Calculated properties

tetragonal ordered Ba0.5Sr0.5ZrO3 (space group P4/mmm), +1.2% biaxial strain parallel to (001) by PBEsol -> calculated band gap 3.1 eV
monoclinic ordered W0.5Mo0.5Si2 (space group P2) by LDA -> calculated band gap 0.0 eV
YAlO3 (space group Imma) by HSE06@PBE -> calculated band gap 6.3 eV
cubic perovskite KNbO3 by PBEsol -> calculated band gap 1.5 eV
tetragonal FeSi2 by PBEsol -> calculated band gap 0.0 eV [expt.: FeSi2 (β, Cmce): band gap 0.83 eV (single crystal, indirect, p-type, extrapolated to 0 K, exciton binding energy of 12.6 meV assumed, optical absorption)]
monoclinic Li2HfO3 (space group C2/c) by PBEsol -> calculated band gap 4.4 eV
hexagonal-diamond Ge (space group P63/mmc), -2.4% biaxial strain in the (0001) plane by LDA (remark: doubtful: so small a gap may close between the k-points) -> calculated band gap 0.0 eV
tetragonal TeBr2 (space group P4_2/mnm), in the unit cell of TeI2 by GLLB-SC -> calculated band gap 1.2 eV
rhombohedral InSbSe2Te (space group R3m), in the unit cell of BiSbSe2Te by HSE03 -> calculated band gap 0.7 eV
cubic VHf (space group Pm-3m) by SCAN (remark: not the ground state) -> calculated band gap 0.0 eV
rhombohedral Sb2STe2 (space group R3m) by r2SCAN+rVV10 (remark: doubtful: the k-points may have missed a band edge, or a crossing of bands) -> calculated band gap 0.4 eV
monoclinic TaTiV2O8 (space group Cm), -2% biaxial strain parallel to (001) by r2SCAN+D3(BJ) (remark: doubtful: so small a gap may close between the k-points) -> calculated band gap 0.0 eV